## Sc₂Ge₂S₅, isolated sheet
GGA-PBE results
a-axis lattice constant: 3.788 angstrom
height difference Δz between the highest and lowest atoms: 12.18 angstrom

## trigonal Pt₂Al₃(101̄0) surface (space group P3̄m1, no. 164), film thickness 7.3 Å
GGA-PBEsol results
⟨dNN⟩: 2.467 angstrom
film thickness (nucleus to nucleus): 5.810 angstrom
separation of the closest pair of atoms: 2.425 angstrom

## tetragonal LaB₄C₂ (space group P4/mmm, no. 123)
DFT-LDA results
a-axis lattice constant: 4.145 angstrom
unit-cell edge length c: 3.712 angstrom

## rhombohedral InAlO₃(112̄0) surface (space group R3c, no. 161), film thickness 7.7 Å
GGA-PBEsol results
valence band maximum below the vacuum level: 6.62 eV

## monoclinic MnFe₅(1 0 0) surface (space group P2/m, no. 10), film thickness 9.6 Å
GGA-PBEsol results
remark: doubtful
electronic density of states near the Fermi level (within about 0.2 eV): 1.117 states/eV per atom
spin polarization near EF: 3.44 %
largest local magnetic moment (spin contribution): 2.605 μB

## trigonal Sc₂InN₃(101̄0) surface (space group P3̄m1, no. 164), film thickness 5.6 Å
GGA-PBEsol results
specific surface energy: 2.82 J/m2

## In2SeS (space group Pmn21), (100) surface, 8.1 Å film
MS2 results
conduction band minimum below the vacuum level: 4.37 eV

## monoclinic ordered W₀.₅Mo₀.₅Te₂ (space group P2₁/m, no. 11), neutral Mo vacancy, 24-atom supercell
optB88-vdW results
electronic density of states near the Fermi level (within about 0.4 eV): 0.430 states/eV per atom